DFT results

Within HSE06 on r2SCAN geometries, an O atom (bonded to 1 In, 1 Ga and 1 Zn; 2.85 Å from the defect) at an O vacancy holding one H (charge +1; as H on metal; the missing O was bonded to 1 In and 2 Ga; nearest metals Ga at 1.7 Å, In at 2.2 Å, Ga at 2.5 Å, Zn at 3.0 Å and Ga at 3.5 Å) in low-density amorphous InGaZnO$_4$ (5.53 g/cm³) (remark: such values missed their lab check; a learned potential made the glass) is found to have a C_Q(¹⁷O) of -4.59 MHz.

the reaction NH3* → NH2* + H* on Ru(0001) precovered with 1.9 chd per nm² (1.59 nm² cell, chd: 1,3-cyclohexadiene) was studied in harmonic transition-state theory on optB88-vdW//rev-vdW-DF2 (remark: the same calculation in rev-vdW-DF2 missed its lab check on clean surfaces' barriers; any barrier to entering the layer is left out), where its log10 of the reactive sticking coefficient at 300 °C, neglecting site blocking by the layer equals -3.2.

Within ωB97M-V/C-PCM//B3LYP-D4, acid hydrolysis of the Si–N bond of Si(NH$_2$)$_2$-NH in the Si(NH$_2$)$_2$NH(SiH$_2$NH)$_2$ ring (silicon nitride cluster model) with H$_3$O⁺ in aqueous solution (3 additional explicit H₂O, etchant at 1 mol L⁻¹, associative reaction path) (remark: this method missed its lab check) is found to have a free energy of the pre-reaction complex with respect to the isolated reactants at 25 °C of -21.4 kJ mol⁻¹, a free energy of the Si–O bond-forming transition state TS1 relative to the isolated reactants at 25 °C of 1.6 kJ mol⁻¹, a ΔG(INT1, adduct) at 25 °C relative to separated reactants of -9.5 kJ mol⁻¹, a G$_{rel}$ of the 2nd TS (2 H transfers, T = 25 °C, zero at isolated reactants) of 17.9 kJ mol⁻¹, a second-intermediate free energy referenced to the free reactants (adduct, 25 °C) of -17.2 kJ mol⁻¹ and a ΔG(separated reactants → TS3) at 25 °C with 2 H transfers in TS3 of 11.3 kJ mol⁻¹.

Within r2SCAN+rVV10, the clean m-HfO$_2$(-111) surface with an adsorbed Mo_2 cluster (most stable structure located, not reacted with the substrate) (remark: this method missed its lab check) is found to have a formation energy per metal atom (reference: bulk metal) of 3.32 eV and an E$_b$ = (E$_{slab}$ + n E$_{atom}$ − E$_{cluster}$/slab)/n of 2.67 eV.

$\mathrm{W_{C}}$ in 3C-SiC (space group F-43m, cubic) was studied in r2SCAN with HSE06 band edges (remark: a charge may not be stable; a further charge may be stable), where its upper limit of the stable charge-state range equals 4 e.

Within r2SCAN-D4//ωB97X-D3(BJ), gaseous WHF4 (name: tetrafluorohydridotungsten) (remark: not checked against measurements) is found to have a first vertical ionization energy of 9.25 eV, an adiabatic IP of 8.67 eV, an EA (vertical) of 1.42 eV, an adiabatic electron affinity EA_ad of 2.09 eV and a negative-ion vertical detachment energy of 2.59 eV.

Within optB86b-vdW, an 8-layer stack of MoSe2 in AbA BcB CaC AbA BcB CaC AbA BcB stacking (sites lettered from the bottom, anions in capitals) (remark: not checked against measurements) is found to have an electrostatic potential offset of layer 8 relative to layer 7 (averaged over each layer's atoms, layers labelled from the bottom) of -60.2 mV.

$\mathrm{V_{Al}}$ in θ-Al$_2$O$_3$ (space group C2/m, monoclinic) (charge +2, spin 3/2, on the Al site with 4 O at a mean 1.77 Å, about C1 symmetry, nucleus: O with 3 Al at 1.79 to 1.93 Å, 4.73 Å from the atom with the most spin) was studied in DD-PBE0 on HSE06 geometries (remark: a lower, rearranged state exists; the state is in doubt; the ground state is unsure), where its ¹⁷O hyperfine coupling (A$_{xx}$ + A$_{yy}$ + A$_{zz}$)/3 equals -16.9 MHz, its ¹⁷O dipolar hyperfine coupling T (A∥ = a$_{iso}$ + 2T) equals -25.4 MHz, its C$_Q$(¹⁷O) equals -6.55 MHz and its net spin within the atom's Voronoi cell equals 0.458 electrons.

gaseous TiCl(OMe) (name: chloro(methoxo)titanium) was studied in ωB97M-V//ωB97X-D3(BJ) (remark: the singlet is spin-contaminated, so the true gap is probably about twice this), where its singlet–triplet electronic energy gap (E$_S$ − E$_T$) equals 0.32 eV.

Within RPBE on r2SCAN geometries, a vacancy on the Mo sublattice at the (110)-plane stacking fault in MoSi$_2$ (space group I4/mmm, tetragonal) (rigid-body shift (1/4)[1-11]) (remark: not checked against measurements) is found to have a segregation energy at the site closest to the fault plane (negative = bound) of 0.257 eV and an E$_{seg}$ at the most stable site near the fault, negative for binding of -0.293 eV.

Within r2SCAN meta-GGA, Cu$_2$Al$_3$ (space group P-3m1, trigonal) is found to have a lattice parameter a of 4.102 Å and a unit-cell edge length c of 4.9909 Å. In the lab, Cu2Al3 (P-3m1) shows a = 4.106, c = 5.094 Å (τ3).

$\mathrm{F_{i}}$ in Ag (space group Fm-3m, cubic) (lowest-energy site, F coordinated by 6 Ag, relative to gas-phase F$_2$) was studied in r2SCAN meta-GGA (remark: not checked against measurements), where its solution energy E$_{sol}$ excluding zero-point energy equals -1.26 eV and its solution energy E$_{sol}$ including zero-point energy equals -1.24 eV.

AlN in the sodium chloride structure with Ca occupying 4.17% of the cation positions and O occupying 4.17% of the anion positions (σ = 0, single SQS configuration, Al$_{46}$Ca$_2$N$_{46}$O$_2$) was studied in HSE06 on r2SCAN+rVV10 geometries (remark: this method missed its lab check), where its computed band-gap energy (counting any defect levels) equals 5.7 eV.

Within optB88-vdW//rev-vdW-DF2, the reaction RuF* + H* → Ru* + HF* on Ru/Si-terminated CsCl-type RuSi(110) (remark: this method puts whole depositions too far uphill) is found to have a ΔE of reaction with adsorbates at infinite separation of 1.01 eV.

CrB-type NiB ((101)-oriented single crystal, current in the (101) plane at 90° to [10-1], completely diffuse boundary scattering at the surfaces) was studied in r2SCAN + a Boltzmann size-effect model (remark: not checked against measurements; its bulk resistivity comes from a calculation that missed its lab check), where its resistivity of a 5 nm wide square wire at 295 K equals 36.8 μΩ-cm, its resistivity of a 10 nm wide square wire at 295 K equals 22.6 μΩ-cm and its resistivity of a 20 nm wide square wire at 295 K equals 15.7 μΩ-cm.

Within rev-vdW-DF2 on r2SCAN+rVV10 geometries, one Ag atom on free-standing monolayer 1T-HfS2 with one S vacancy in the upper face (remark: the same calculation in r2SCAN+rVV10 missed its lab check) is found to have an adsorption energy at the most stable site, relative to the isolated atom (positive = bound) of 2.89 eV, a saddle-point energy for permeation relative to the free atom of 0.25 eV, a most favourable site energy, adatom on the perfect sheet taken as zero of -1.62 eV and an energy of the penetration transition state referenced to the adatom on the pristine sheet of 1.52 eV.

Within r2SCAN+rVV10//rev-vdW-DF2, Cr23C6-type Co$_{23}$B$_6$ (remark: not checked against measurements; a lower electronic state may exist) is found to have a harmonic formation free energy at 200 °C of -0.120 eV atom⁻¹, a harmonic formation free energy at 300 °C of -0.121 eV atom⁻¹ and a harmonic formation free energy at 400 °C of -0.122 eV atom⁻¹.

Within r2SCAN meta-GGA, $\mathrm{Si_{Y}}$ in cubic Y$_2$O$_3$ (charge +1, C2 symmetry, local vibrational mode: the 2nd highest of 4) (remark: its lab check passed, but had no case like this) is found to have a harmonic wavenumber ν̃ of 772 cm^-1 and a wavenumber ν̃ in the harmonic approximation (Si-30 replacing Si-28 on the defect's Si site) of 765 cm^-1.

The reaction O-SiH2(NEt2)* + N2O → O-SiH(NEt2)(OH)* + N2 (oxidant's insertion; following O-H* + SiH2(NEt2)2 → O-SiH2(NEt2)* + HNEt2; the grafted Si is bonded to one O of the surface) on α-cristobalite SiO2(101) with 4.9 single silanols per nm² (1.63 nm² cell) was studied in transition-state theory on rev-vdW-DF2//r2SCAN+rVV10 (remark: not checked against measurements), where its base-10 logarithm of the rate constant (s⁻¹) at 300 °C, with the adsorbed state as the initial state equals -3.8 and its base-10 logarithm of the rate constant (s⁻¹) at 400 °C, with the adsorbed state as the initial state equals -1.4.

Within B3LYP-D4/C-PCM, the second transition state in the aqueous cleavage of the Si-O bond of Si(CH3)(OH)2-OSi(OH)3 (a cluster model of a low-k organosilicate) by acid hydrolysis with H3O⁺ (3 further explicit waters, etchant at 1 mol/L, associative path; at this point: Si-O breaks and H transfer) is found to have a Si–O(leaving group) distance of 2.201 Å and an imaginary frequency magnitude of 62 cm^-1.

Within r2SCAN+rVV10, a reorganized amorphous Si$_3$N$_4$ surface with NH$_2$ and NH terminations after HCl adsorption to a coverage of 5.2 nm⁻² (cell area 1.16 nm²) (remark: a rebuilt layer, which a real surface needn't reach; one patch of a glass that a learned potential made) is found to have an avg. Bader partial charge, added H on 1 N of 0.45 e and a mean H-N bond length for added hydrogen bonded to 1 N of 1.032 Å.

the gas-phase dissociation MoOCl(NEtMe) → MoO(NEtMe) + Cl was studied in PBE0-D3(BJ)//ωB97X-D3(BJ) (remark: not checked against measurements; a ground state's spin is unsure), where its energy required to break the bond at T = 0 K equals 4.41 eV.

the gas-phase reaction SiH3(NEt2) + HF → SiH2F(NEt2) + H2 was studied in transition-state theory on ωB97M(2)//PBE0-D3(BJ) (remark: not checked against measurements; the barrier from the reactants' complex may be much higher), where its log10(k′/s⁻¹), with k′ the pseudo-first-order rate constant at 100 Pa co-reactant and 200 °C equals -9.1, its log10(k′/s⁻¹), with k′ the pseudo-first-order rate constant at 100 Pa co-reactant and 300 °C equals -7.1 and its log10(k′/s⁻¹), with k′ the pseudo-first-order rate constant at 100 Pa co-reactant and 400 °C equals -5.7.

B-substituted wurtzite GaN (8.33% cation-site substitution) ((0001) film, ε$_{xx}$ = ε$_{yy}$ = +3%, single SQS cell (Ga$_{44}$B$_4$N$_{48}$)) was studied in GGA-PBEsol (remark: not checked against measurements), where its lattice parameter a equals 3.224 Å and its unit-cell edge c equals 5.028 Å.

Within ωB97M-V/SMD//B3LYP-D4, the reaction of the F⁻ anion with SiH$_3$–GeH$_3$ (model compound for SiGe) that cleaves the Si–Ge linkage in water (3 additional explicit H₂O, etchant at 1 mol L⁻¹, associative reaction path) (remark: this method missed its lab check) is found to have an electronic energy of the pre-reaction complex with respect to the separated reactants of -19.0 kJ mol⁻¹, an electronic energy of the first saddle point (Si–F bond formation) measured from the separated reactants of -6.1 kJ mol⁻¹, an electronic energy of adduct IM1 with respect to the separated reactants of -14.1 kJ mol⁻¹, an electronic energy of the second intermediate (bond cleaved, new group on the central atom) relative to the separated reactants of 6.8 kJ mol⁻¹, an electronic energy of the third intermediate relative to the separated reactants (with the bond broken and a new group on the center) of -5.8 kJ/mol and an electronic energy of the fourth transition state (hydrogen transfer) relative to the isolated reactants of 21.7 kJ mol⁻¹.

H interstitial near the interface of noncrystalline SiO$_2$ on noncrystalline InGaZnO$_4$ (model 2) (depth of 0.4 Å in amorphous SiO$_2$ from interface 2, 1 O neighbor(s) in charge state +1, 1 Zn neighbor(s) in charge state -1) was studied in HSE06 hybrid DFT (remark: one site in one model; one charge is only metastable; its depth differs with its charge; this method missed its lab check; includes rebonding), where its 1D configuration coordinate offset ΔQ, charge states +1/-1 equals 14.1 amu^½ Å.

Within r2SCAN ΔSCF, the ($\mathrm{Al_{Zr}}$–$\mathrm{C_{O}}$) defect complex in ordered Hf$_{0.5}$Zr$_{0.5}$O$_2$ (space group Pc, monoclinic) (polar orthorhombic phase, Hf and Zr in alternate (001) planes, charge +3, on the O site with 2 Zr at 2.04 to 2.16 Å and 1 Hf at 2.13 Å, atom: Al with 5 O at 1.80 to 2.33 Å, 1 C at 1.96 Å, 1 Hf at 2.89 Å and 1 Zr at 2.89 Å, part of the defect) (remark: such values missed their lab check, which had only other elements) is found to have an Al 2p core-level shift with respect to Al_Hf in the -1 charge state of -0.35 eV, an initial-state component of the Al 2p XPS chemical shift, referenced to aluminum substituting for hafnium in the -1 charge state of -0.30 eV and an Al 2p XPS shift due to final-state effects (referenced to aluminum substituting for hafnium in the -1 charge state) of -0.05 eV.

Ni(tmeda)Cl2 adsorbed on Ni/Si-terminated NiSi(111) (tmeda: tetramethylethylenediamine) was studied in RPBE//rev-vdW-DF2 (remark: the same calculation in rev-vdW-DF2 missed its lab check on binding energies; may be bound too weakly, as this method favours another spin), where its G$_{ads}$ (harmonic), 10 Pa, 200 °C equals 0.82 eV, its G$_{ads}$ (harmonic), 10 Pa, 300 °C equals 1.08 eV and its G$_{ads}$ (harmonic), 10 Pa, 400 °C equals 1.34 eV.

A Ga atom (bonded to 4 O at 1.82 to 1.86 Å) (the lower in coupling of 2 such) in amorphous Ga-Zn mixed oxide with a molar Ga-to-Zn ratio of 2:1 (quenched structure 1, no defects) was studied in r2SCAN meta-GGA (remark: such values missed their lab check; a learned potential made the glass), where its ⁷¹Ga C_Q equals -6.0 MHz and its asymmetry η$_Q$ of the quadrupole coupling tensor equals 0.81.

Within HSE06 on r2SCAN+rVV10 geometries, antipolar orthorhombic (Pbca) Hf0.5Zr0.5O2 with Te on 12.5% of the cation sites (stress-free, one quasi-random Hf14Zr14Te4O64 cell) (remark: not checked against measurements) is found to have an energy relative to the polar o-phase (Pca2_1) of 13.8 meV per formula unit.

The step (edge ∥ [011]) on the (100) surface (Al termination) of RuAl (space group Pm-3m, cubic) (unreconstructed, one layer high, from the vicinal (3 -1 1) surface with terraces 6.3 Å wide, third lowest-energy edge termination in PBEsol at midway chemical potentials, whose least coordinated atom is Al with 7 neighbours, with 1 fewer Al atom per period than the crystal and its terraces would have) was studied in GGA-PBEsol (remark: such dipoles came out smaller than the few measured ones), where its step dipole per period along the edge (positive values lower the work function) equals -0.845 D.

CH$_3$CHCHC/TiN(100) with mixed N/Ti termination was studied in optB88-vdW//rev-vdW-DF2 (remark: the same calculation in rev-vdW-DF2 missed its lab check), where its formation energy referenced to gas-phase CH$_4$ and H$_2$ equals 4.88 eV.